Simulation summary

We ran LAK on r2SCAN geometries on antimony-doped CdTe (F-43m) with a dopant concentration of 4.5×10²⁰ atoms/cm³ (3.12% of the tellurium replaced) (periodic array of neutral dopants, at the undoped r2SCAN+rVV10 lattice, no spin-orbit coupling) (remark: the same calculation in HSE06 missed its lab check) and found that its upward shift of the absorption onset energy is 0.118 eV. When silicon-doped GaSb (F-43m) with a dopant concentration of 5.5×10²⁰ atoms/cm³ (3.12% of the gallium replaced) (periodic array of neutral dopants, at the undoped r2SCAN+rVV10 lattice, no spin-orbit coupling) is calculated with LAK on r2SCAN geometries (remark: the same calculation in HSE06 missed its lab check), the Burstein–Moss shift ΔE_BM (undoped host, rigid bands, same electron concentration) is 0.501 eV, the electron optical mass (pristine host, rigid-band model, same carrier concentration) is 0.178 m₀ and the unscreened Drude plasma frequency of the pure host with equivalent rigid-band electron doping is 2.06 eV. We ran DFT (r2SCAN) on ZnS in the cubic F-43m structure with 3.12% of the S atoms replaced by Br (8.0×10²⁰ cm⁻³) (periodic array of neutral dopants, at the undoped r2SCAN lattice, no spin-orbit coupling) (remark: the same calculation in HSE06 missed its lab check; the sampled k-points may miss some valleys) and found that its blue shift of the absorption edge of the undoped host at the same electron concentration in jellium is 1.101 eV, its Drude effective mass of the pure host with as many conduction electrons on a homogeneous positive background is 0.454 m₀ and its unscreened ω_p of the jellium-compensated pristine host at equal electron concentration is 1.56 eV. We ran TASK on r2SCAN geometries on cadmium-doped InSb (F-43m) with a dopant concentration of 9.0×10²⁰ atoms/cm³ (6.25% of the indium replaced) (periodic array of neutral dopants, at the undoped r2SCAN+rVV10 lattice, no spin-orbit coupling) (remark: the same calculation in HSE06 missed its lab check) and found that its rigid-band blue shift of the absorption edge of the undoped host at the same hole density is 0.624 eV, its rigid-band optical mass of the undoped host at the same hole density is 0.387 m₀ and its unscreened Drude plasma frequency of the pure host with equivalent rigid-band hole doping is 1.79 eV. When the P-4m2 phase of GaAlAs2 with cadmium substituted for 6.25% of its aluminum atoms (6.8×10²⁰ dopants per cm³) (ordered alloy, periodic array of neutral dopants, at the undoped r2SCAN lattice, no spin-orbit coupling) is calculated with DFT (r2SCAN) (remark: the same calculation in HSE06 missed its lab check), the upward shift of the absorption onset energy is 0.153 eV, the hole optical effective mass is 0.510 m₀ and the unscreened Drude plasma energy is 1.36 eV. When MgZnO2(Pmc21):Al_Mg 12.5%, 2.6×10²¹ cm⁻³ (ordered alloy, periodic array of neutral dopants, at the undoped r2SCAN lattice, no spin-orbit coupling) is calculated with HSE06 on r2SCAN geometries (remark: this method missed its lab check), the Burstein–Moss shift ΔE_BM (undoped host, rigid bands, same electron concentration) is 1.617 eV, the electron optical mass (pristine host, rigid-band model, same carrier concentration) is 0.575 m₀ and the unscreened Drude plasma frequency of the pure host with equivalent rigid-band electron doping is 2.52 eV. When germanium-doped InSb (F-43m) with a dopant concentration of 4.5×10²⁰ atoms/cm³ (3.12% of the antimony replaced) (periodic array of neutral dopants, at the undoped r2SCAN+rVV10 lattice, no spin-orbit coupling) is calculated with DFT (r2SCAN) (remark: the same calculation in HSE06 missed its lab check), the upward shift of the absorption onset energy is 0.369 eV, the hole optical effective mass is 0.376 m₀ and the unscreened Drude plasma energy is 1.29 eV. We ran LAK on r2SCAN geometries on Ga_Zn-doped Zn2SnO4 (P4122) at 6.25% site fraction, 1.5×10²¹ Ga/cm³ (periodic array of neutral dopants, site beside 6 O, at the undoped r2SCAN lattice, site symmetry 2, no spin-orbit coupling) (remark: the same calculation in HSE06 missed its lab check; another form is close in energy, and other methods may prefer it) and found that its Burstein–Moss shift ΔE_BM (undoped host, rigid bands, same electron concentration) is 1.357 eV, its electron optical mass (pristine host, rigid-band model, same carrier concentration) is 0.466 m₀ and its unscreened Drude plasma frequency of the pure host with equivalent rigid-band electron doping is 2.14 eV. We ran DFT (r2SCAN) on CdTe (F-43m) with P on 1.56% of the Te sites (2.3×10²⁰ cm⁻³) (periodic array of neutral dopants, at the undoped r2SCAN+rVV10 lattice, no spin-orbit coupling) (remark: the same calculation in HSE06 missed its lab check) and found that its upward shift of the absorption onset energy is 0.135 eV, its hole optical effective mass is 0.622 m₀ and its unscreened Drude plasma energy is 0.708 eV. We ran TASK on r2SCAN geometries on InGaZnO4:Ti (R3m, 25% substitution on the Zn site, [Ti] = 3.1×10²¹ cm⁻³) (crystal with Ga and Zn in separate layers, periodic array of neutral dopants, at the undoped r2SCAN lattice, site symmetry m, no spin-orbit coupling) (remark: the same calculation in HSE06 missed its lab check; another form is close in energy, and other methods may prefer it; dopant states pin the Fermi level, so the carrier count is an estimate) and found that its Burstein–Moss shift ΔE_BM (undoped host, rigid bands, same electron concentration) is 1.779 eV, its electron optical mass (pristine host, rigid-band model, same carrier concentration) is 0.636 m₀ and its unscreened Drude plasma frequency of the pure host with equivalent rigid-band electron doping is 2.40 eV.